DFT results

At the r²SCAN+rVV10 level, the etch step (*O)SiF2(CH3) + HF(g) → *OH + SiF3(CH3)(g) (HF breaking the last Si-O back bond) on α-cristobalite SiO2(101) with 4.9 single silanols per nm² (1.63 nm² cell) (remark: this method missed its lab check on barriers) shows an activation barrier (from the adsorbed state) of 1.18 eV, a transition-state energy (relative to the separated reactants) of 0.57 eV and a reverse barrier (from the adsorbed products) of 1.01 eV.
According to rev-vdW-DF2//r²SCAN+rVV10, the reaction N-H* + N-Si(NH2)3* → (N)2Si(NH2)2* + NH3 (condensation; following N-H* + SiCl4 → N-SiCl3* + HCl and then N-SiCl3* + NH3 → N-SiCl2(NH2)* + HCl and then N-SiCl2(NH2)* + NH3 → N-SiCl(NH2)2* + HCl and then N-SiCl(NH2)2* + NH3 → N-Si(NH2)3* + HCl; the grafted Si is bonded to one NH of the surface) on β-Si₃N₄(0001) slab with 6.0 NH₂ and 6.0 NH surface sites per nm² (calculated in a cell of 1.50 square nanometers) (remark: not checked against measurements; a higher saddle may lie on the way) has an activation barrier of 2.03 eV.
According to HSE06-D3(BJ)//r²SCAN+rVV10, the etch step (*Ge)3GeBr + HCl(g) → (*Ge)2GeBrCl + *GeH (HCl breaking the Ge-Ge back bond) on (111) surface of germanium with one H atop every top-layer Ge atom (simulation cell with a 1.25 nm² cross-section parallel to the surface) (remark: r2SCAN+rVV10 missed its lab check on barriers) has an activation barrier (from the adsorbed state) of 2.20 eV, a transition-state energy (relative to the separated reactants) of 1.94 eV and a reverse barrier of 1.33 eV.
At the rev-vdW-DF2//r²SCAN+rVV10 level, the etch step (*Si)2SiI2 + HI(g) → (*Si)SiI3 + *SiH (HI breaking the Si-Si back bond; once the site has reacted with 1 HI) on (100) silicon with a 2×1 dimer reconstruction and every dimer atom singly H-terminated (computational cell spanning 1.18 nm² in the surface plane) (remark: r2SCAN+rVV10 missed its lab check on barriers) shows an activation barrier (from the adsorbed state) of 1.15 eV, a transition-state energy (relative to the separated reactants) of 0.91 eV, a reverse barrier of 1.49 eV and an overall barrier (largest rise from any state to a later one) of 1.15 eV.